{"compound": "amorphous Al₂O₃ with 7.2 OH/nm²", "system": "reaction O-H* + MoCl5 → O-MoCl4* + HCl at a full inhibitor layer of phenol (bound by phenol + OH* → C6H5O* + H2O; 3.6 per nm²), A = 1.11 nm² per cell", "method": "r2SCAN+rVV10", "remark": "not checked against measurements; from a constrained structure, not a true saddle; one patch of a glass that a learned potential made; the slab has a lower form", "ΔE‡ relative to the separated reactants [eV]": 1.54, "transition-state energy relative to the adsorbed state [eV]": 2.22, "TS energy on the inhibited surface relative to that on the uninhibited surface, each at its best site [eV]": 2.85}
{"compound": "hydroxylated α-cristobalite SiO₂(101) with 4.9 single silanols per nm²", "system": "reaction O-AlMe2* + H2O + H2O → O-AlMe(OH)* + CH4 + H2O (co-reactant's ligand exchange; following O-H* + AlMe3 → O-AlMe2* + CH4; the grafted Al is bonded to one O and one OH of the surface), A = 1.63 nm² per surface cell", "method": "RPBE//r2SCAN+rVV10", "remark": "r2SCAN+rVV10 missed its lab check on barriers", "ΔETS with reactants at infinite separation as reference [eV]": -0.22, "reverse reaction barrier relative to the adsorbed product state [eV]": 1.31, "Ea,overall incl. desorption (largest energy increase from any state to a later one) [eV]": 0.35}
{"compound": "amorphous Si₃N₄, surface groups: 4.3 NH₂/nm² + 4.3 NH/nm²", "system": "reaction [C2H2N3]* + Hf(NMe2)4 → NMe2* + [C2H2N3]Hf(NMe2)3 (Hf(NMe2)4 = tetrakis(dimethylamido)hafnium) at a full inhibitor layer of 1,2,4-triazole (bound by triazole + NH2* → C2H2N3* + NH3; 3.4 per nm²), less one molecule per cell,, A = 1.16 nm² per cell", "method": "ωB97M-V//r2SCAN+rVV10", "remark": "not checked against measurements; its edge-sharing tetrahedra may be unusually reactive; one patch of a glass that a learned potential made; the slab has a lower form", "ΔE‡ relative to the separated reactants [eV]": 0.36, "transition-state energy relative to the adsorbed state [eV]": 1.94, "adsorbed-product state energy with respect to the isolated reactants [eV]": -1.75, "reaction energy between isolated reactants and isolated products [eV]": -0.83}
{"compound": "clean Ru(0001) surface", "system": "reaction HfCl4 → HfCl3* + Cl* at a full inhibitor layer of CF3COOH (bound by CF3COOH → C2O2F3* + ½ H2; 6.3 per nm²), less one molecule per cell,, A = 1.57 nm² per cell", "method": "r2SCAN+rVV10", "remark": "not checked against measurements; from a constrained structure, not a true saddle; includes a rearrangement of the surface; the inhibitors move aside, over an unknown barrier; the top may be a constrained point on the way into the layer", "ΔE‡ relative to the separated reactants [eV]": 0.22, "TS energy on the inhibited surface relative to that on the uninhibited surface, each at its best site [eV]": 3.04}
{"compound": "clean W(110) surface", "system": "reaction MoOCl4 → MoOCl3* + Cl* at a full inhibitor layer of butanethiol (bound by BuSH → C4H9* + S* + ½ H2; 2.7 per nm²), less one molecule per cell,, A = 1.48 nm² per cell", "method": "r2SCAN+rVV10", "remark": "not checked against measurements", "ΔE‡ relative to the separated reactants [eV]": -4.98, "transition-state energy relative to the adsorbed state [eV]": 0.09}